At the HSE06 hybrid DFT level, hexagonal ordered B2Se1.5S1.5 (P-62c, #190) shows a calculated band-gap energy of 2.67 eV.